DFT results

Formula  Space group  System  Method  Remark  Result
BaH2Cu3V2O10  C2/m  neutral V-on-Cu antisite (2-fold site), 36-atom cell  r2SCAN  not the ground state  total magnetization of the cell 6 μB
Cd1 Mg2 O6 Te1  #146  neutral vacancy on the Cd sublattice, 40 atoms per supercell  r2SCAN  -  total magnetization of the cell 2 μB; maximum spin magnetic moment on a single atom 0.403 μB
GdTaO4  P2/c  La substituting for Ta, 1 in 4  PBEsol+SOC  doubtful  total magnetization of the cell 25.83 μB; maximum spin magnetic moment on a single atom 6.721 μB; magnitude of the largest atomic orbital magnetic moment 0.014 μB
As2 Ga3 In5 P6  #6  neutral vacancy on the P sublattice (site 5 of 6), 32 atoms per supercell  r2SCAN  doubtful  total magnetization of the cell 0.333 μB; maximum spin magnetic moment on a single atom 0.037 μB
Hf3ZrO8  I-42m  Bi substituting for Zr, 1 in 5  optB86b-vdW  -  total magnetization of the cell 0.989 μB; maximum spin magnetic moment on a single atom 0.160 μB
La3 Lu1 O9 Y2  #156  neutral vacancy on the Y sublattice (site 2 of 2), 45 atoms per supercell  r²SCAN+D3(BJ)-ATM  -  total magnetization of the cell 3 μB; maximum spin magnetic moment on a single atom 0.281 μB
Mo1 S3 Se1 W1  #187  Ti-for-W substitution (site 2 of 2), 1/6 substitution  PBEsol0  doubtful  total magnetization of the cell 0.500 μB; maximum spin magnetic moment on a single atom 0.145 μB
Ag2 O6 P1 V1  #12  Hf-for-vanadium substitution, 1/4 substitution  LMBJ  -  total magnetization of the cell 1 μB; maximum spin magnetic moment on a single atom 0.386 μB
Cr1 Cu1 S3 Sr1  #11  F-for-S substitution (next to 3 Cr), x_F = 8.33%  r2SCAN  -  total magnetization of the cell 13 μB; maximum spin magnetic moment on a single atom 3.207 μB
LaSbO4  C2/c  P substituting for O (4-fold site), 1 in 16  WC  -  total magnetization of the cell 1 μB; maximum spin magnetic moment on a single atom 0.493 μB
YCuO3  Pbcm  Hg substituting for Cu, 1 in 8  PBEsol  -  total magnetization of the cell 1 μB; maximum spin magnetic moment on a single atom 0.209 μB
Cs3 I6 La1  #84  Se-for-I substitution (5-fold site), 1/24 substitution  r2SCAN  -  total magnetization of the cell 1 μB; maximum spin magnetic moment on a single atom 0.671 μB
O1-nickel dioxide  #164  P-for-O substitution, 1/18 substitution  LDA  doubtful  total magnetization of the cell 0.208 μB; maximum spin magnetic moment on a single atom 0.036 μB
AgCu2PS4  Pmn21  Fe substituting for P, 1 in 4  PBEsol  -  total magnetization of the cell 3 μB; maximum spin magnetic moment on a single atom 2.306 μB
calcium metavanadate  #12  Ti-for-vanadium substitution, 1/6 substitution  r2SCAN  -  total magnetization of the cell 0.999 μB; maximum spin magnetic moment on a single atom 0.469 μB
Cu3V2O8  P21/c  S substituting for O (site 1 of 4), 1 in 16  SOGGA11  not the ground state; doubtful: the moment doesn't fit the electron count, so bands are partly filled on this k-mesh  total magnetization of the cell 5.255 μB; maximum spin magnetic moment on a single atom 0.565 μB